DFT results

At the r2SCAN+D4 level, RhSbTe (space group P213) shows a formation energy from the elements of -0.57 eV atom⁻¹.
At the Boltzmann equation in r2SCAN level, LiCu2PS4 (space group I-42m) shows a ratio of κL in the most conductive direction to that in the least conductive at 300 K (Boltzmann transport, r²SCAN) of 1.12, a lattice contribution to the thermal conductivity along the least conducting axis at 300 K, calculated by solving the BTE with the r²SCAN functional of 4.79 W m-1 K-1, a mode-averaged phonon linewidth normalized by frequency at 300 K with the r2SCAN meta-GGA of 3.6 % and an isotropic average of the lattice thermal conductivity tensor at 300 K (Boltzmann transport, r2SCAN meta-GGA) of 4.98 W m-1 K-1.
According to DFT (r2SCAN), scheelite-type barium tungstate (space group No. 88) has a LTC in the direction of easiest heat flow at 300 K from the phonon Boltzmann equation at the r2SCAN level of 2.64 W m-1 K-1.
At the AMSET without the carriers' screening of phonons (r2SCAN's bands fitted to HSE06's, with spin-orbit coupling) level, AgGaTeS (space group No. 9) shows an AMSET-calculated electron mobility μe at 300 K of 479 cm2/V·s, an AMSET power factor at 300 K and optimal electron doping of 4.0 μW/(cm K²), a thermoelectric power from AMSET for 10¹⁹ electrons/cm³ at 300 K of -100 μV/K, a maximum n-type thermoelectric figure of merit at 300 K for an assumed κL of 0.11, an AMSET-calculated n-type mobility at 300 K along the axis with the second-highest mobility of 468 cm2/V·s and an inverse electron lifetime due to polar phonons in the impurity-free crystal at 300 K of 21.3 per ps.
At the Meep, on r2SCAN with the gap of HSE06 level, K6Ti2O7 (space group No. 14) shows an efficiency η of a metalens zone (λ = 532 nm) of 13 %.
According to the Bethe-Salpeter equation (on r2SCAN's bands), wolframite-type ScTaO4 (space group P2/c) has an Eb^BSE (lowest singlet exciton) of 0.872 eV, an energy of the lowest singlet exciton relative to the lowest triplet of 104.0 meV, an energy of the first non-dark singlet exciton relative to the lowest singlet of 111 meV and a first bright exciton energy above S1 of 176 meV.
According to r2SCAN+rVV10, NbTe2 (niobium ditelluride) (space group No. 187) has a formation energy from the elements of -0.54 eV atom⁻¹.
At the hybrid DFT (HSE06) level, Ag2CdGeSe4 (space group No. 33) shows a calculated band gap Eg of 1.23 eV.
According to r2SCAN+rVV10 with independent particles and HSE06's gap, where absorption reaches 1 per μm, SrCu2O2 (space group No. 141) has a photon energy at which the absorption coefficient reaches 1 μm⁻¹ of 3.13 eV.
According to a photodiode's simulation (drift-diffusion, with HSE06's gap and AMSET on r2SCAN's bands), Zr3SnO8 (space group P-43m) has a bandwidth (BW) as a photodiode of 1.98 GHz, a bandwidth-efficiency product (BEP) of 1.98 GHz, a saturation current density J_sat of 933.5 A/cm² and a photodiode quantum efficiency (QE) at 193 nm of 100 %.
At the DFT (r2SCAN) level, Tl2PbZrS4 (space group C2/c) shows a G-modulus of 24 GPa and an E of 61 GPa.
According to AMSET without the carriers' screening of phonons (r2SCAN's bands fitted to HSE06's, with spin-orbit coupling), AgZn3GaS5 (space group No. 1) has a Fröhlich scattering fraction for holes in the impurity-free crystal at 900 K of 94 %, a p-type power factor anisotropy at 900 K (AMSET, best-axis peak over worst-axis value at the same doping) of 2.1, a maximum p-type power factor along the best axis at 900 K from AMSET of 6.3 μW/(cm K²), a σ (p = 10¹⁹ cm⁻³, 900 K, AMSET) of 3 S/cm and a hole drift mobility μ computed using AMSET at a carrier density of 10¹⁹ cm⁻³ and 900 K of 2 cm2/V·s.